DFT results

At the HSE06 hybrid DFT level, the Mg–Cu complex (Mg_{Zn}–Cu_{Zn}) in ZnO (charge +1, spin 1, about C1 symmetry, nucleus: Zn with 4 O at 1.95 to 2.04 Å, 3.29 Å from the atom with the most spin) shows a ⁶⁷Zn electric quadrupole coupling e²qQ/h of 11.5 MHz, an EFG asymmetry parameter η of 0.26, a net spin within the atom's Voronoi cell of 0.003 electrons, a PAW-sphere s spin population of the atom of -0.002 electrons, an integrated p spin density inside the atomic PAW sphere of -0.001 electrons and a Nd↑ − Nd↓ in the atom's PAW sphere of 0.007 electrons. At the PBEsol on HSE06 geometries level, Ga-site Os (Os_{Ga}) in InGaZnO4 (P2/m, no. 10) (Ga and Zn ordered in rows, charge 0, spin 3/2, about Cs symmetry, nucleus: Zn with 4 O at 1.96 to 2.01 Å, 3.54 Å from the atom with the most spin, mean of 2 alike) (remark: the sign means little, as η is near 1) shows a ⁶⁷Zn electric quadrupole coupling e²qQ/h of 5.77 MHz.